Calculations on Co_C in 4H-silicon carbide [P63mc, hexagonal] (4H polytype, quasi-cubic (k) C site, charge -1, Co relaxed off the site, like an interstitial beside a vacancy) with DFT-HSE06 (remark: from a small supercell, whose images affect the defect strongly) yield a distance from Co to C (the nearest C among the neighbors of Co and of its starting site) of 2.04 Å, a stretching force constant between Co and C (the nearest C among the neighbors of Co and of its starting site) of 8.4 eV/Å², a distance from Co to Si (the nearest Si among the neighbors of Co and of its starting site) of 2.07 Å, a stretching force constant between Co and Si (the nearest Si among the neighbors of Co and of its starting site) of 13.9 eV/Å², a distance from Co to C (the 2nd to 3rd nearest C among the neighbors of Co and of its starting site) of 2.07 Å and a stretching force constant between Co and C (the 2nd to 3rd nearest C among the neighbors of Co and of its starting site) of 6.5 eV/Å².

Calculations on CH2* dissociation to CH* + H* at the (111) surface of nickel with r²SCAN+rVV10//rev-vdW-DF2 (remark: not checked against measurements) yield a reaction energy (each species adsorbed separately) of -0.29 eV.

Calculations on H2 adsorbed on a full inhibitor layer of pivalic acid (bound by tBuCOOH → C5H9O2* + ½ H2; 3.4 per nm²) on clean Cu(111) (1.48 nm² cell) with rev-vdW-DF2//r²SCAN+rVV10 (remark: r2SCAN+rVV10 missed its lab check on layers' densities and losses) yield a molecular adsorption energy (negative if bound) of -0.13 eV.

Calculations on the reaction GeH4(g) + Cl* → H* + GeH3Cl(g) (exchange with a surface group; the two bonds swap partners) at a surface Si atom on Cl-passivated Si(001)-(2×1) with +1.5% biaxial in-plane strain (2.44 nm² cell) with ωB97M-V//r²SCAN+rVV10 with a CCSD(T) cluster correction (remark: not checked against measurements) yield an adsorption energy before reaction (negative if bound) of -0.16 eV, a reaction energy (from the separated reactants to the separated products) of 0.25 eV, a reaction energy (from the separated reactants to the adsorbed products, before desorption) of 0.02 eV and a desorption energy of the gaseous product of 0.23 eV.

With PBEsol + Boltzmann transport with a constant mean free path, we obtain for intermetallic LaZnGa [P63/mmc, hexagonal] (r2SCAN structure) (remark: not checked against measurements) a transverse orbital magnetoresistance Δρ/ρ (averaged over three axes, with field times mean free path at 100 T nm) of 2.2 %, a transverse orbital magnetoresistance Δρ/ρ (averaged over three axes, with field times mean free path at 1000 T nm) of 74 %, a longitudinal orbital magnetoresistance Δρ/ρ (averaged over three axes, with field times mean free path at 100 T nm) of 0.65 % and a longitudinal orbital magnetoresistance Δρ/ρ (averaged over three axes, with field times mean free path at 1000 T nm) of 12 %.

With LDA on r²SCAN+rVV10 geometries, we obtain for a short-circuited RuO2(100)/ZrO2(001)/RuO2(100) capacitor with a polar Pca2_1 film and O-terminated electrodes (8 cation planes thick, rutile RuO2 strained to fit the film, abrupt single-domain model, polarization counted from cubic fluorite, polarity named as it started) (remark: the same calculation in HSE06 missed its lab check; the film's middle turned into the tetragonal phase; an electrode reconstructed; sensitive to spin) an electron barrier (interface that the polarization points away from) of 2.27 eV, an electron barrier (interface that the polarization points toward) of 2.34 eV, a hole barrier (interface that the polarization points away from) of 1.75 eV and a hole barrier (interface that the polarization points toward) of 1.68 eV.

With DFT-r2SCAN, we obtain for wurtzite-type Al0.67Sc0.33N with lanthanum substituted on 8.33% of the cation sites ((0001) film at 0% biaxial strain, one quasi-random Al28Sc16La4N48 cell, uniform polarization reversal through the layered hexagonal structure) (remark: the same calculation in r2SCAN+rVV10 missed its lab check; real films switch at far lower fields) an intrinsic coercive field from the path's steepest slope (forward) of 26.8 MV/cm and an intrinsic coercive field from the path's steepest slope (backward) of 27.4 MV/cm.

With HSE06 on r²SCAN geometries, we obtain for an O atom (bonded to 2 In and 2 Zn; 3.61 Å from the defect) at an O vacancy holding two H (charge +2; as one H on metal and a hydroxyl; the missing O was bonded to 2 Ga and 2 Zn; nearest metals Ga at 1.8 Å, Ga at 1.9 Å, Zn at 2.6 Å, Zn at 3.4 Å and Zn at 3.6 Å) in InGaZnO4 (amorphous, low density, 5.24 g/cm³) (remark: such values missed their lab check; a learned potential made the glass; includes a lasting rearrangement of the glass) a quadrupole coupling C_Q of ¹⁷O of -3.07 MHz.

Calculations on an O atom (neighbours Ga at 1.89 Å (which has 4 O), Ga at 2.01 Å (5 O), In at 2.16 Å (5 O), In at 2.37 Å (3 O); 4.93 Å from the defect) at an O vacancy holding one H (charge 0; as H on metal; the missing O was bonded to 2 In and 1 Ga; nearest metals Ga at 1.6 Å, In at 2.2 Å, In at 2.7 Å, Ga at 3.1 Å and Ga at 3.4 Å) in amorphous indium-gallium oxide (1:2 In:Ga) with LAK on r²SCAN geometries (remark: a learned potential made the glass; this form is never the stable one in HSE06) yield a net s spin on the atom (in its PAW sphere) of 0.008 electrons and a net p spin on the atom (in its PAW sphere) of 0.054 electrons.

Calculations on the reaction HF(g) → HF(surface, split or whole) on HF/hydroxylated m-HfO2(001), θ(HF) = 0.9 nm⁻², bridging OH before adsorption 7.6 nm⁻² (1.05 nm² cell) with r²SCAN+rVV10 (remark: not checked against measurements) yield a mean reaction energy (from zero up to this coverage) of -1.67 eV.

Calculations on the etch step F2(g) → F (near the surface, with no covalent bond to it) + F (on the site's own Si), with none of the surface's bonds parted, where F isn't free, but shares its unpaired electron with O, 2.1 Å away (the first reaction of F2 near the Si-O back bond of (*O)3SiF) on α-cristobalite SiO2(101) with 4.9 single silanols per nm² (1.63 nm² cell) with RPBE//r²SCAN+rVV10 (remark: r2SCAN+rVV10 missed its lab check on barriers; a lower path may exist; a spin crossing wasn't calculated; another bond may react more easily) yield an activation barrier (from the adsorbed state) of 1.22 eV, a transition-state energy (relative to the separated reactants) of 1.29 eV and an overall barrier (largest rise from any state to a later one) of 1.29 eV.

With ωB97M-V with measured sublimation enthalpies, we obtain for the reaction Co(tmeda)Cl2(g) + 1/2 SiH2I2(g) → Co(s) + tmeda(g) + 1/2 SiCl2(g) + 1/2 I2(g) + HCl(g) (tmeda: tetramethylethylenediamine) (remark: this method missed its lab check) a reaction enthalpy at 298 K of 1.97 eV.